Simulation summary

r2SCAN run on RhSb2 in Pnnm, no. 58 finished: interband ε2 (3 eV) = 28, interband ε2 (5 eV) = 11
r2SCAN run on Ti6PtBi in Pm-3, no. 200 finished: shear modulus = 71.2 GPa, Young's modulus = 182 GPa, Poisson ratio = 0.28, density = 8.41 g/cm³, hydrostatic bulk modulus = 136 GPa, universal anisotropy index = 0.09
r²SCAN+SOC run on K2LiTaO4 in I-4, no. 82 finished: valence spin splitting = 10 meV, conduction spin splitting = 0.00 meV
HSE06 run on C6H12N2O8 in P21/c, no. 14 finished: calculated least direct gap = 5.60 eV, calculated band gap with spin-orbit coupling = 5.57 eV